First-principles data

[r2SCAN] LuNi4Sn (space group F-43m): magnetization M = 0.00 μB/atom
[r2SCAN] CuNiO2 (space group C2/c): magnetization M = 0.00 μB/atom
[r2SCAN] Li2GaAlO4 (space group C2/m): magnetization M = 0.00 μB/atom
[r2SCAN] BaCO2F2 (space group C2/m): magnetization M = 0.00 μB/atom
[r2SCAN] BaPaNbO6 (space group P6322): magnetization M = 0.00 μB/atom
[PBE] CsCrBr3 (space group P63/mmc): magnetization M = 0.00 μB/atom
[r2SCAN+rVV10] TlAl3Te5 (space group P21): magnetization M = 0.00 μB/atom
[PBEsol] Ti6CuZn2 (space group I4/mmm): magnetization M = 0.00 μB/atom
[r2SCAN] Li4CoRuO6 (space group C2): magnetization M = 0.00 μB/atom
[r2SCAN] Sc3Hf6Co2Ni6 (space group P-31m): magnetization M = 0.00 μB/atom
[r2SCAN+rVV10] KCu2(SO4)2(OH)·H2O (space group Cm): magnetization M = 0.00 μB/atom
[r2SCAN] TiIn2 (space group Pbam): magnetization M = 0.00 μB/atom
[r2SCAN+rVV10] Rb2Sn2O3 (space group R-3m): magnetization M = 0.00 μB/atom
[r2SCAN] Mg2Cd5Te2Se5 (space group Imm2): magnetization M = 0.00 μB/atom
[r2SCAN] Ta3Nb4B2C6 (space group R-3m): magnetization M = 0.00 μB/atom
[r2SCAN+U] Ba2CrNpO6 (space group Fm-3m): magnetization M = 0.10 μB/atom
[r2SCAN+rVV10] RbTiBr3 (space group Cmcm): magnetization M = 0.00 μB/atom
[PBE] ZrZn2 (space group P6/mmm): magnetization M = 0.00 μB/atom [observed: ZrZn2 (Fd-3m): saturation moment per atom = 0.04 μB (magnetization measurement)]
[r2SCAN+rVV10] CsAs (space group P21/c): magnetization M = 0.00 μB/atom
[r2SCAN+rVV10] NaAgCrO4 (space group Cmcm): magnetization M = 0.00 μB/atom
[r2SCAN+U] LiCoFeF6 (space group P321) (remark: the magnetic order is undecided): magnetization M = 0.15 μB/atom
[r2SCAN+rVV10] Rb2Tl2In (space group Fmm2): magnetization M = 0.00 μB/atom
[PBE] Mn4Te3S (space group R3m): magnetization M = 1.25 μB/atom
[r2SCAN] EuIrGaSn (space group Amm2): magnetization M = 1.75 μB/atom